Computed values

ordered In$_{0.625}$Al$_{0.375}$P$_{0.25}$As$_{0.75}$ in Cm, monoclinic, Te$_{\mathrm{P}}$ defect (next to 2 Al and 2 In), 1 in 4 by DFT (r2SCAN) → cell length a 27.41 Å, unit cell dimension b 4.213 Å, lattice constant c 7.321 Å, average nearest-neighbor distance at the 4-coordinate dopant site 2.816 Å, relative change in mean atomic volume 3.045 %
ordered Ga$_{0.5}$Al$_{1.5}$NAs in Pm, monoclinic, Sn$_{\mathrm{Al}}$ defect (site 1 of 3), 1 in 12 by DFT (r2SCAN) → cell length a 5.759 Å, unit cell dimension b 3.639 Å, lattice constant c 6.200 Å, average nearest-neighbor distance at the 2-coordinate dopant site 2.374 Å, relative change in mean atomic volume 2.798 %
Pd$_{4}$Ag in Immm, orthorhombic by DFT (r2SCAN) → cell length a 2.779 Å, unit cell dimension b 3.964 Å, lattice constant c 13.94 Å, mass density 11.54 g/cm^3, mean nearest-neighbour distance 2.749 Å, minimum atomic pair distance r$_{min}$ 2.742 Å
ordered Sc$_{0.25}$In$_{0.25}$Al$_{0.5}$N in P3m1, trigonal, O$_{\mathrm{N}}$ defect (site 1 of 8), 1 in 32 by DFT (r2SCAN) → cell length a 3.303 Å, lattice constant c 21.43 Å, average nearest-neighbor distance at the 4-coordinate dopant site 2.082 Å, relative change in mean atomic volume 0.027 %